transition-state theory on HSE06-D3(BJ)//r2SCAN+rVV10 run on a-HfO2 with an OH site density of 6.7 sites/nm², HfI4 adsorbed on a full inhibitor layer of ethanol (bound by EtOH + OH* → C2H5O* + H2O; 5.9 per nm²), at a gas pressure of 10 Pa, in a 1.19 nm² simulation cell (remark: not checked against measurements; one patch of a glass that a learned potential made; with estimated vibrations) finished: log10 θeq of the intact molecule at 250 °C, neglecting reactions = -4.5
r2SCAN molecular dynamics run on graphite (0001), one impact of a neutral 14 eV Ar atom, projectile launched 45° from the normal, aimed to miss one top-layer carbon atom by 1.42 Å and another by 0.43 Å, 0 K substrate (remark: not checked against measurements; one trajectory, not a mean) finished: kinetic energy Ek of Ar after scattering from the surface = 6.04 eV, fraction of incident energy retained by the reflected Ar = 43.1 %, angle of reflection θr of Ar relative to the normal = 59 °, angular deflection of the scattered argon from its initial direction = 76 °